| crystal | space group | system | method | remark | result |
|---|---|---|---|---|---|
| orthorhombic RbKAuSb | Ama2 | point defect V_K×, 32-atom host supercell | DFT-r2SCAN | - | average displacement of first-nearest-neighbor atoms away from the defect site -0.032 Å; maximum displacement of a host atom from its unrelaxed position 0.703 Å |
| trigonal Sn₃Ge₂Si₇ | P3m1 | point defect Sn_Ge× (next to 4 Si), 48-atom host supercell | DFT-r2SCAN | - | average displacement of first-nearest-neighbor atoms away from the defect site 0.119 Å; maximum displacement of a host atom from its unrelaxed position 0.163 Å |
| orthorhombic In₈N₃As₅ | Pmm2 | point defect V_In× (site 5 of 5), 32-atom host supercell | DFT-r2SCAN | doubtful: the result may have an error that comes from the set-up or the analysis | average displacement of first-nearest-neighbor atoms away from the defect site 0.173 Å |
| tetragonal Ba₂AuIn₃Al₄ | P4̄m2 | point defect V_Ba×, 30-atom host supercell | DFT-r2SCAN | - | average displacement of first-nearest-neighbor atoms away from the defect site -0.026 Å; maximum displacement of a host atom from its unrelaxed position 0.117 Å |
| tetragonal TaNb₂Mn₃ | P4/mmm | point defect Nb_Ta×, 24-atom host supercell | DFT-r2SCAN | - | average displacement of first-nearest-neighbor atoms away from the defect site 0.001 Å; maximum displacement of a host atom from its unrelaxed position 0.005 Å |
| hexagonal Nb₄ZnC₂P | P6̄m2 | point defect V_P×, 32-atom host supercell | DFT-r2SCAN | - | average displacement of first-nearest-neighbor atoms away from the defect site 0.024 Å; maximum displacement of a host atom from its unrelaxed position 0.060 Å |
| monoclinic WTiO₄ | P2₁ | point defect V_Ti×, 24-atom host supercell | DFT-r2SCAN | - | average displacement of first-nearest-neighbor atoms away from the defect site 0.186 Å; maximum displacement of a host atom from its unrelaxed position 0.334 Å |
| orthorhombic CaCu₂GaGe | Imm2 | point defect Cu_Ge×, 25-atom host supercell | DFT-r2SCAN | - | average displacement of first-nearest-neighbor atoms away from the defect site -0.020 Å; maximum displacement of a host atom from its unrelaxed position 0.083 Å |
| tetragonal RuPt₄Cu₂Al | P4/mmm | point defect Al_Ru×, 32-atom host supercell | DFT-r2SCAN | - | average displacement of first-nearest-neighbor atoms away from the defect site -0.005 Å; maximum displacement of a host atom from its unrelaxed position 0.035 Å |
| trigonal Nb₃Mo₃Al₂C₄ | P3m1 | point defect V_Mo× (site 1 of 3), 48-atom host supercell | DFT-r2SCAN | - | average displacement of first-nearest-neighbor atoms away from the defect site -0.065 Å; maximum displacement of a host atom from its unrelaxed position 0.098 Å |
| tetragonal Cs₂OsCl₄Br₂ | I4/mmm | point defect V_Os×, 36-atom host supercell | DFT-PBEsol | - | average displacement of first-nearest-neighbor atoms away from the defect site 0.696 Å; maximum displacement of a host atom from its unrelaxed position 0.799 Å |
| rhombohedral Y₂IrNi₃ | R3̄m | point defect V_Ir×, 24-atom host supercell | DFT-r2SCAN | - | average displacement of first-nearest-neighbor atoms away from the defect site 0.025 Å; maximum displacement of a host atom from its unrelaxed position 0.064 Å |